Formula & Symmetry & Case & Functional & Remark & Volume [Å³ per atom] \\
\hline
AuPdTi4 & Cmmm & - & EAM (force field) & doubtful: it relaxed to a cell whose proportions differ from the given one's by over 8% & 17.5 \\
Ag4Au2In & Cm & - & DFT (PBEsol) & - & 17.3 \\
Al3AsP2 & P3m1 & uniaxial strain ε = -0.75% along [1-100] & WC & - & 21.2 \\
ordered SnS1.5Te0.5 & P-3m1 & biaxially strained by +1% in the (0001) plane & r2SCAN+D3(BJ) & - & 26.0 \\